[r²SCAN] Ti4MoWC4 in Pm, No. 6: minimum distance from Ti to its nearest neighbors = 2.090 angstrom, longest center-to-vertex distance in the Ti coordination polyhedron = 2.188 angstrom